Calculated properties

When AuCuRh8 (P4/m) is calculated with LDA (remark: doubtful: it includes the strain energy of another functional's geometry), the E_form is 0.11 eV per atom.
We ran HSE06 on Al2NbRh (P4/mmm) (remark: doubtful: it includes the strain energy of another functional's geometry) and found that its E_form is -0.88 eV per atom.